First-principles data

HISS predicts that Al2Ga2P2BiSb in Pmm2 has a computed band gap of 0.9 eV.
PBEsol predicts that GaZnNiRu in F-43m has a resistivity at 300 K of 5 μΩ cm.